Computed values

formula & case & method & remark & result \\
\hline
the aqueous cleavage of the Si-O bond of Si(OSiH3)2(OH)-OSiH3 (a cluster model of SiO2) by F⁻ & 3 further explicit waters, etchant at 1 mol/L, associative path & PBE0-D3(BJ)/SMD//B3LYP-D4 & this method missed its lab check & ΔG‡(25 °C, largest rise from reactants or any earlier minimum) 77.0 kJ/mol; lg(k/s⁻¹) per bond from Eyring theory at 25 °C and c(etchant) = 1 mol/L -0.7 \\
aqueous Si–N bond cleavage in Si(NH₂)₃-N(SiH₃)₂ (Si3N4 cluster model) by H2O with the assistance of H₂SO₄ & associative reaction path, 1 M etchant as a preformed complex, 3 added explicit waters & PBE0-D3(BJ)/SMD//B3LYP-D4 & this method missed its lab check; probably overstates the barrier, as another protonated group would leave first; ωB97M-V's Si-N barriers are far below those from measured etch rates & Gibbs energy of activation at 25 °C taken as the largest increase from the reactants or any preceding minimum on or off the reaction path 82.2 kJ/mol; lg(k/s⁻¹) per bond from Eyring theory at 25 °C and c(preassociated etchant) = 1 mol/L -1.6 \\
cleavage of the Ge–H bond in the Ge(SiH₃)F₂–H cluster model of SiGe by HF₂⁻ in aqueous solution & 3 additional explicit H₂O, etchant at 1 mol L⁻¹, associative reaction path & r²SCAN-D4/SMD//B3LYP-D4 & this method missed its lab check; ωB97M-V's barriers for Ge and SiGe are far above those from measured etch rates & ΔG‡(25 °C, largest rise from reactants or any earlier minimum) 72.0 kJ/mol; lg(k/s⁻¹) per bond from Eyring theory at 25 °C and c(etchant) = 1 mol/L 0.2 \\
the aqueous cleavage of the Ge-O bond of Ge(OH)3-OGe(OH)3 (a cluster model of GeO2) by H3PO4 & 3 further explicit waters, etchant at 1 mol/L, associative path & r²SCAN-D4/SMD//B3LYP-D4 & this method missed its lab check & ΔG‡(25 °C, largest rise from reactants or any earlier minimum) 24.5 kJ/mol; lg(k/s⁻¹) per bond from Eyring theory at 25 °C and c(etchant) = 1 mol/L 8.5 \\